Simulation summary

We ran r2SCAN+rVV10 on NbHTeSe (R3m) and found that its nearest neighbours (Nb–H) is 2.03 Å, its nearest neighbours (Nb–Se) is 2.65 Å and its nearest neighbours (H–Te) is 2.77 Å.

We ran r2SCAN+rVV10 on Rb2SiTeSeS (C2/m) and found that its nearest neighbours (Si–S) is 2.20 Å, its nearest neighbours (Si–Se) is 2.22 Å, its nearest neighbours (Si–Te) is 2.46 Å and its nearest neighbours (Rb–Se) is 3.44 Å.

We ran r²SCAN on MgAgAs-type ErAuSn and found that its nearest neighbours (Au–Sn) is 2.87 Å and its nearest neighbours (Er–Au) is 2.87 Å.

When NaAgSn2I6 (R3) is calculated with r2SCAN+rVV10, the nearest neighbours (Ag–I) is 3.02 Å, the nearest neighbours (Na–I) is 3.12 Å and the nearest neighbours (Sn–I) is 3.15 Å.